Simulation summary

We ran r²SCAN on hexagonal CsHoO₂ (P6₃/mmc) and found that its bulk modulus is 90 GPa. We ran HSE06 on orthorhombic Y₄CuS₃ (Cmmm) and found that its density is 4.98 g/cm³ and its energy above competing phases is 39 meV/atom. When wurtzite MnSe is calculated with Boltzmann equation in r2SCAN, the share of the lattice thermal conductivity that is tunnelling between modes in r2SCAN at 300 K is 0.67 % and the mean width of the phonons, as a share of their frequency, in r2SCAN at 300 K is 1.6 %. We ran HSE06 on ilmenite-type ZnGeO₃ (R3̄) and found that its complexity factor of the electrons in HSE06 is 1, its electron mass in HSE06, in the lightest direction is 0.27 mₑ, its electron mass in HSE06, in the heaviest direction is 0.29 mₑ, its assured complexity factor of the electrons in HSE06 is 1, its assured density-of-states mass of the electrons in HSE06 is 0.27 mₑ and its least vertical distance from the electrons' band to the next, near its edge, in HSE06, up to 5 eV is 3.77 eV. When NaNi4(CO3)3(OH)3·3H2O (P63) is measured, the density is 3.18 g/cm³ (kambaldaite). When hexagonal NaNi₄(CO₃)₃(OH)₃·3H₂O (P6₃) is calculated with r2SCAN+U, the density is 3.20 g/cm³ and the energy above competing phases is 1 meV/atom. We ran r2SCAN+rVV10 with the gap of HSE06, with independent particles on monoclinic AgMgGaSe₃ (Cm) and found that its highest principal refractive index at 1550 nm is 2.51. When GdScO3 (Pnma) is measured, the density is 6.638 g/cm³ (perovskite, from unit-cell volume). We ran r²SCAN on GdScO3 (Pnma) and found that its density is 6.64 g/cm³, its energy above competing phases is -6 meV/atom and its cohesive energy is 7.11 eV/atom. When D88 Zr₅Si₃ is calculated with r²SCAN, the bulk modulus is 133 GPa. We ran Meep, on r2SCAN with the gap of HSE06 on trigonal BaBi₂O₆ (P3̄1m) and found that its efficiency of a flat lens's zone at 532 nm is 28.8 %. We ran r²SCAN on rhombohedral CdUO₄ and found that its magnetic moment is 0.00 μB per atom. When hexagonal W₅Si₃N (P6₃/mcm) is calculated with r2SCAN, from the Fermi surface, the mean plasma frequency is 3.65 eV. We ran r²SCAN on orthorhombic Ti₃C (Immm) and found that its resistivity at 300 K of a square wire 8 nm wide in r2SCAN, with any correction for spin-orbit coupling is 46.7 μΩ cm, its Drude lifetime of the electrons at 300 K in r2SCAN, with any correction for spin-orbit coupling is 6.7 fs, its phonon-limited resistivity at 77 K by Ziman's formula in r2SCAN, with any correction for spin-orbit coupling is 7.79 μΩ cm, its plasma energy in r2SCAN, with any correction for spin-orbit coupling is 3.50 eV, its rise of the phonon-limited resistivity with temperature at 300 K in r2SCAN, with any correction for spin-orbit coupling is 0.386 % per K and its ratio of the highest to the lowest resistivity by direction in r2SCAN, with any correction for spin-orbit coupling is 2.26. We ran Boltzmann transport at a constant relaxation time (r2SCAN's bands fitted to HSE06's, with spin-orbit coupling) on rhombohedral AuScS₂ (R3̄m) (temperature: 900, bands: hse06, doping: 19) and found that its Seebeck coefficient with 10¹⁹ electrons per cm³ at 900 K from the bands alone is -547 μV/K, its conductivity mass with 10¹⁹ electrons per cm³ at 900 K is 0.76 mₑ, its complexity factor with 10¹⁹ electrons per cm³ at 900 K is 5.3, its peak power factor with electrons at 900 K for 10 fs is 94.6 μW/(cm K²), its peak power factor with electrons at 900 K for 10 fs along the best axis is 106.7 μW/(cm K²) and its ratio of the best axis's peak power factor with electrons at 900 K to the worst axis's at that doping is 1.5. We ran r2SCAN+U on 3R-CuRhO₂ and found that its lattice thermal conductivity along a at 300 K by the Boltzmann equation in r2SCAN+U is 72.91 W/(m K), its lattice thermal conductivity along b at 300 K by the Boltzmann equation in r2SCAN+U is 72.91 W/(m K), its lattice thermal conductivity along c at 300 K by the Boltzmann equation in r2SCAN+U is 64.20 W/(m K), its lattice thermal conductivity in its best direction at 300 K by the Boltzmann equation in r2SCAN+U is 72.91 W/(m K), its free path beyond which half of the heat is carried at 300 K by the Boltzmann equation in r2SCAN+U is 78.2 nm and its mean lattice thermal conductivity with one isotope of each element at 300 K by the Boltzmann equation in r2SCAN+U is 71.71 W/(m K). We ran r2SCAN+rVV10 on cubic ZnRh₂O₄ (Fd3̄m) and found that its density is 7.26 g/cm³, its energy above competing phases is -28 meV/atom and its cohesive energy is 4.71 eV/atom. We ran r²SCAN on monoclinic Li₅ReO₅ (C2/m) and found that its largest atomic moment is 0.79 μB, its magnetisation is 0.00 T and its lead of parallel spins over the best other order is -49 meV per magnetic atom. We ran a fit to the RPA's screening (on r2SCAN's bands) on orthorhombic MgCd₂Te₃ (Imm2) and found that its inverse range of the screening is 1.12 Å⁻¹. When the (013) surface of orthorhombic Cs₃In₂Sb₂ (Immm) is calculated with r2SCAN+rVV10, the surface energy is 0.33 J/m². We ran r²SCAN on orthorhombic Sr₃Al₂Si₂ (Immm) and found that its phonon-limited resistivity at 300 K is 55.8 μΩ cm. When cubic NaBC₄N₄ (Fd3̄m) is calculated with r²SCAN, the electronic permittivity is 1.89, the lowest optical vibration at Γ is -1 cm⁻¹ and the highest vibration at Γ, with the longitudinal shift is 2324 cm⁻¹. We ran r2SCANh on cubic ordered In₀.₂₅Al₀.₇₅As (P4̄3m) and found that its computed band gap is 2.33 eV. We ran HSE06 on Ga4GeSb2Se (I-42m) and found that its computed least direct gap is 0.72 eV. When cubic ordered Hf₀.₅Zr₀.₅W₂ (F4̄3m) is calculated with the Boltzmann equation for a metal (r2SCAN, scaled by Ziman's formula, with PBEsol's spin-orbit correction), the phonon-limited resistivity at 77 K by Ziman's formula in r2SCAN, with any correction for spin-orbit coupling is 1.64 μΩ cm. We ran r²SCAN on quaternary Heusler TiFeCoAl and found that its lattice thermal conductivity in its best direction at 300 K by the Boltzmann equation in r2SCAN is 71.97 W/(m K).